First-principles data

Ru(0001) + (2×2)-O_hcp at θ = 1/4, tetrakis(ethylmethylamido)hafnium adsorbed, 1.01 nm² of surface per supercell by optB88-vdW//r²SCAN+rVV10 (remark: not checked against measurements; crowded by its periodic images) => non-dissociative adsorption energy (negative if bound) -2.84 eV
the reaction SiH4* → SiH3* + H* on Si-terminated tetragonal MoSi2(112) precovered with 12.1 O per nm², 1.24 nm² cell by harmonic transition-state theory on RPBE//rev-vdW-DF2 (remark: the layer has a lower arrangement that the search missed; the barrier may be too high, as the path starts above the reactants' lowest state; the surface itself rearranges; the layer rearranges into a higher form than its reference, and a lower one may exist; may include a further rebuilding of the surface) => log10 of the reactive uptake coefficient at 300 °C, excluding site blocking by the layer -12.5
monoclinic hafnium oxide, Mg replacing Hf, charge -1, spin 1/2, about C1 symmetry, nucleus: O with 2 Hf at 1.98 to 2.06 Å and 1 Mg at 2.02 Å, 2.78 Å from the atom with the most spin by HSE (remark: this charge is never the stable one) => ¹⁷O hyperfine coupling (A_xx + A_yy + A_zz)/3 -5.05 MHz, electron–nuclear dipolar coupling constant T for ¹⁷O (A∥ = A_iso + 2T) -3.88 MHz, e²qQ/h for ¹⁷O 0.80 MHz, quadrupolar asymmetry parameter η_Q 0.61, Voronoi atomic spin population ρ 0.021 electrons, l = 0 projected spin population in the atom's PAW sphere 0.001 electrons
NH2/NH-terminated β-Si3N4(0001) (6.0 NH2 nm⁻², 6.0 NH nm⁻²), reaction N-H* + AlMe2(OiPr) → N-AlMe(OiPr)* + CH4 (first ligand exchange), slab model with a 1.50 nm² lateral cell by HSE06-D3(BJ)//r²SCAN+rVV10 (remark: r2SCAN+rVV10 missed its lab check on barriers) => activation barrier relative to the adsorbed state 1.43 eV, E_TS relative to separated reactants -0.46 eV, reverse barrier height with respect to the products in their adsorbed state 1.25 eV
Bi on Se's site in free-standing monolayer 1T-PtSe2 by r²SCAN+rVV10 (remark: such values missed their lab check) => (1+/0) level relative to the valence band maximum 0.08 eV, (1+/0) level's depth below the conduction band minimum 1.50 eV, ε(+1/0) − E_vac -5.87 eV, (0/1-) level relative to the valence band maximum 0.85 eV, (0/1-) level's depth below the conduction band minimum 0.72 eV, ε(0/-1) − E_vac -5.10 eV
additional C atom in a-Ta4N5, in one cell, at the most stable site, with nearby atoms Ta 2.10, Ta 2.15, Ta 2.19, Ta 2.22, Ta 2.26 Å away, without zero-point energy by PBEsol on rescaled r²SCAN geometries (remark: not checked against measurements; the glass itself settled at a site, which makes this unsure; a learned potential made the glass) => solution energy at the most stable site (per atom, from diamond) 0.47 eV
W substituting for Al at the (101)[010] symmetric tilt grain boundary in θ-CuAl2, substituting for Al 3.5 Å from the boundary plane, one solute atom per 0.92 nm² by r²SCAN (remark: not checked against measurements; a lower structure of the clean boundary exists) => E_seg vs. substitutional solute in bulk CuAl2 (E_seg < 0: segregation favored) 0.11 eV
polar orthorhombic (Pca21) Hf0.5Zr0.5O2 with Sb on 18.8% of the cation sites and compensating vacancies on 4.69% of the O sites, stress-free, one quasi-random Hf13Zr13Sb6O61 cell by r²SCAN+rVV10 => mean static dielectric constant at fixed strain 25.1, static k value along the long a-axis at fixed strain 22.6, low-frequency dielectric constant along [010], clamped cell 26.2, clamped static relative permittivity along the polar axis c 26.5